| compound | symmetry | system | method | remark | result |
|---|---|---|---|---|---|
| RhAl | Pm-3m | dissolved Fe, rich limits set by the pure elements or spontaneous vacancies, ignoring other compounds | RPBE on r2SCAN geometries | the same calculation in r2SCAN missed its lab check | equilibrium activation energy of diffusion by Al vacancies, from its most stable site (Rh-rich) 2.42 eV; equilibrium activation energy of diffusion by Al vacancies, from its most stable site (Al-rich) 5.92 eV |
| Al1 Os1 | Pm-3m | K dissolved, chemical-potential range limited by precipitation of the pure elements or by vacancies forming spontaneously, without other compounds as competing phases | optB86b-vdW on r2SCAN geometries | the same calculation in r2SCAN missed its lab check | equilibrium activation energy of diffusion by Al vacancies, from its most stable site (Os-rich) 6.62 eV; equilibrium activation energy of diffusion by Al vacancies, from its most stable site (Al-rich) 8.83 eV |
| platinum dialuminide | Fm-3m | Re dissolved, chemical-potential range limited by precipitation of the pure elements or by vacancies forming spontaneously, without other compounds as competing phases | RPBE on r2SCAN geometries | the same calculation in r2SCAN missed its lab check; this route is in doubt | equilibrium activation energy of diffusion by Al vacancies, from its most stable site (Pt-rich) 2.42 eV; equilibrium activation energy of diffusion by Al vacancies, from its most stable site (Al-rich) 5.71 eV |
| Al1 Sc1 | Pm-3m | Pd dissolved, chemical-potential range limited by precipitation of the pure elements or by vacancies forming spontaneously, without other compounds as competing phases | PBEsol on r2SCAN geometries | the same calculation in r2SCAN missed its lab check; this route is in doubt | equilibrium activation energy of diffusion by Al vacancies, from its most stable site (Sc-rich) 3.01 eV; equilibrium activation energy of diffusion by Al vacancies, from its most stable site (Al-rich) 4.78 eV |